Simulation summary

Q: What does vdW-DF2 give for rhombohedral ZnGa4P4S (R3m) (biaxially strained by +1.5% in the (11-20) plane, cell otherwise fixed)?
A: The energy relative to the unstrained cell is 4.282 meV/atom and the mean in-plane stress, positive in tension is 2.125 GPa.